DFT results

With HSE, we obtain for Sr3Lu2O5Br2 (I4/mmm, no. 139) a total magnetic moment per atom of 0.00 μ_B/atom.
With r²SCAN, we obtain for La4ZrSnSb4 (I4/m) an average volume per atom of 32.9 A^3/atom.